{"compound": "L21 Co2MnSi", "system": "isolated V solute atom", "method": "r2SCAN", "remark": "it replaces Mn", "heat of solution ΔH_sol at the solubility limit [eV]": -0.11, "relaxation volume ΔV_rel [Å³ per solute atom]": 2.2, "impurity moment μ_imp [μ_B]": -0.2}
{"compound": "Mg3HgTe4", "space_group": "P-43m", "system": "(100) surface, outermost layer half a layer of Mg, subsurface 2 Te", "method": "r2SCAN+rVV10", "Δz of surface Mg (positive away from the slab center) [Å]": -2.82}
{"compound": "Mg2V2O7", "space_group": "P-1", "system": "(001) surface, ending in O over O, Mg and V", "method": "r2SCAN", "surface energy σ [J/m2]": 0.66}
{"compound": "CuGa2AsS2", "space_group": "I-4m2", "system": "Cu_Ga center, growth conditions most conducive to defect formation", "method": "r2SCAN with HSE06 band edges", "remark": "further charges may be stable", "formation energy (charge -2, Fermi level at VBM) [eV]": 2.14}
{"compound": "AsP5", "space_group": "Cm", "system": "Ge_P center, 2a site (0.04, 0, 0.49), most favorable growth conditions for the defect", "method": "r2SCAN+rVV10 with HSE06 band edges", "formation energy ΔEf with the Fermi level at the center of the bandgap [eV]": 0.37}
{"compound": "Pb5(PO4)3Cl", "space_group": "P63/m", "system": "(10-12) surface, outermost layer O (out of Pb2O), subsurface O (out of Pb2O2), O, half a layer of Pb2P2O2, Pb2O (out of Pb2O2), 2 Pb (out of Pb2O) and O, from the bulk band edges", "method": "HSE06", "E_vac − E_VBM [eV]": 7.07}
{"compound": "Cu2MgSiTeSe3", "space_group": "Cm", "system": "F on Se's site, site 2a at 0.89 0 0.74", "method": "DD-RSH-CAM", "transition level ε(+/-) measured from the VBM [eV]": 1.48, "transition level ε(+/-) measured down from the CBM [eV]": 0.79}
{"compound": "Ca2NI", "space_group": "P63/mmc", "system": "(10-12) surface, outermost layer half a layer of Ca, subsurface CaI, from the bulk band edges", "method": "r2SCAN", "E_vac − E_VBM [eV]": 3.75}
{"compound": "Y2O3", "system": "interstitial As (As_i) diffusion, bixbyite, q = -1", "method": "RPA+ on HSE06's orbitals", "remark": "this method missed its lab check", "migration energy barrier for 3D percolation [eV]": 1.18}
{"compound": "AgNb3O8", "space_group": "Ibam", "system": "Ag_Nb center, Wyckoff position 8j (0.24, 0.23, 0)", "method": "r2SCAN with HSE06 band edges", "number of unpaired electrons (q = +1)": 1, "number of unpaired electrons (q = 0)": 2, "number of unpaired electrons (q = -1)": 1, "number of unpaired electrons (q = -2)": 0.00, "number of unpaired electrons (q = -3)": 1, "number of unpaired electrons (q = -4)": 0.00}
{"compound": "In2Se2S", "space_group": "I41md", "system": "self-trapped electron polaron", "method": "r2SCAN+rVV10", "remark": "no self-trapped carrier was found", "energy gain of the trapped state over the delocalized state [eV]": 0.00}
{"compound": "RhSF", "space_group": "P3m1", "system": "Rh_i center", "method": "r2SCAN+rVV10 with HSE06 band edges", "zero-phonon line (ZPL) for electron capture at q = +2 [eV]": 1.17, "lattice relaxation energy for electron capture by the +2 charge state [eV]": 0.10, "photoluminescence peak energy for radiative recombination of a conduction-band electron with the defect in charge state +2 [eV]": 1.07, "full width at half maximum of the emission band at 300 K for electron capture at charge +2 [eV]": 0.17}
{"compound": "spinel MnFe2O4", "space_group": "Fd-3m", "system": "(110) surface, ending in half a plane of Fe over O, from the bulk band edges", "method": "HSE06", "electron affinity χ [eV]": 4.42}
{"compound": "FeIr3", "space_group": "Pm-3m", "system": "isolated Mo solute atom", "method": "r2SCAN", "remark": "it replaces Fe; with a chemical potential of -0.37 eV for the replaced atom", "solution enthalpy referenced to the pure solute element [eV]": -1.66}
{"compound": "K4Ti3S14", "space_group": "C2/c", "system": "(10-1) surface, outermost layer S, subsurface K", "method": "r2SCAN", "Δz of surface S (positive away from the slab center) [Å]": 0.01}
{"compound": "Ba3(PO4)2", "space_group": "R-3m", "system": "K on Ba's site, site 6c at 0 0 0.21, in the growth that favours it most", "method": "r2SCAN with HSE06 band edges", "remark": "further charges may be stable", "formation energy ΔEf with the Fermi level at the center of the bandgap [eV]": -1.42}
{"compound": "corundum (Al2O3)", "system": "C_Al-Y_Al pair", "method": "HSE06", "remark": "C_Al–Y_Al(-4) has rearranged away from the named sites; the host may rearrange around C_Al–Y_Al(-4); C_Al–Y_Al(-5) can rearrange into a lower defect; C_Al–Y_Al(-5) has rearranged away from the named sites; the host may rearrange around C_Al–Y_Al(-5); C_Al–Y_Al(-5) may not be converged", "transition level ε(4-/5-) measured from the VBM [eV]": 6.76, "transition level ε(4-/5-) measured down from the CBM [eV]": 1.34}
{"compound": "Lu2In", "space_group": "P63/mmc", "system": "(0001) surface, outermost layer half a layer of Lu, subsurface LuIn", "method": "r2SCAN", "surface energy σ [J/m2]": 1.32}
{"compound": "Ta2MoO6", "space_group": "C2/m", "system": "(100) surface, outermost layer Mo, subsurface O", "method": "r2SCAN", "sphere-integrated magnetisation of the outermost molybdenum atoms [μ_B]": 2.40}
{"compound": "LaPt2In", "space_group": "P63/mmc", "system": "(10-13) surface, ending in half a plane of In over LaPt2", "method": "r2SCAN", "E_vac − EF [eV]": 3.43}
{"compound": "As2SeS2", "space_group": "P21/c", "system": "(110) surface, outermost layer As, subsurface Se", "method": "r2SCAN+rVV10", "average surface stress (fxx + fyy)/2 (positive in tension) [N/m]": 0.1}
{"compound": "ScAl7N8", "space_group": "Cm", "system": "(021) surface, ending in ScAl3N4 over N, from the bulk band edges", "method": "HSE06", "E_vac − E_VBM [eV]": 5.72}
{"compound": "calcium ferrite-type SrIn2O4", "system": "(001) surface, outermost layer O, subsurface O and Sr", "method": "r2SCAN", "computed surface bandgap Eg [eV]": 2.10}
{"compound": "ZnSe", "system": "Se_i center", "method": "HSE06", "zero-phonon line (ZPL) for electron capture at q = +1 [eV]": 1.92, "lattice relaxation energy for electron capture by the +1 charge state [eV]": 0.31, "mean phonon energy ħω for electron capture at q = +1 [meV]": 24, "lower bound on the HR factor for electron capture at charge +1": 13.2, "classical barrier for nonradiative electron capture in the +1 charge state [eV]": 2.05, "photoluminescence peak energy for radiative recombination of a conduction-band electron with the defect in charge state +1 [eV]": 1.61}
{"compound": "Cu3AsS4", "space_group": "I-42m", "system": "Mg on Cu's site, site 2a at 0 0 0, in the growth that favours it most", "method": "r2SCAN with HSE06 band edges", "remark": "further charges may be stable", "formation energy (charge +1, Fermi level at VBM) [eV]": 0.38}
{"compound": "La4PdAu3", "space_group": "Pmm2", "system": "(011) surface, outermost layer half a layer of Au, subsurface Au and La and, on the other side, outermost layer half a layer of Au, subsurface La", "method": "r2SCAN", "mean surface excess energy per unit area [J/m2]": 1.12, "mean surface stress (fxx + fyy)/2 (tension positive) [N/m]": 0.4}
{"compound": "MgTi2O2(PO4)2", "space_group": "P21/c", "system": "Mg vacancy", "method": "r2SCAN with HSE06 band edges", "transition level ε(2+/+) measured from the VBM [eV]": 0.96, "transition level ε(2+/+) measured down from the CBM [eV]": 4.11, "transition level ε(-/2-) measured from the VBM [eV]": 1.88, "transition level ε(-/2-) measured down from the CBM [eV]": 3.19}
{"compound": "Ca10Si6F", "space_group": "I-42m", "system": "(001) surface, outermost layer half a layer of Si2F, subsurface 2 Ca", "method": "r2SCAN", "Δz of surface Si (positive away from the slab center) [Å]": -0.61, "Δz of surface F (positive away from the slab center) [Å]": -0.61}
{"compound": "GaVO4", "space_group": "Cmcm", "system": "F on O's site, site 8f at 0 0.24 0.03", "method": "r2SCAN with HSE06 band edges", "remark": "further charges may be stable", "spectral width of the emission at T = 300 K (h⁺ capture, initial q = 0) [eV]": 0.71}
{"compound": "Ti2Pt2GaSb", "space_group": "I-42d", "system": "(001) surface, outermost layer Ti2GaSb, subsurface 2 Pt", "method": "r2SCAN", "E_vac − EF [eV]": 3.84}
{"compound": "BaSb2O6", "space_group": "P-31m", "system": "(10-11) surface, outermost layer 2 O, subsurface Sb, from the bulk band edges", "method": "r2SCAN", "electron affinity χ [eV]": 3.93}
{"compound": "SrSn(PO4)2", "space_group": "C2/c", "system": "La_Sr center, growth conditions most conducive to defect formation", "method": "r2SCAN with HSE06 band edges", "remark": "further charges may be stable", "formation energy (charge +1, Fermi level at VBM) [eV]": -2.93}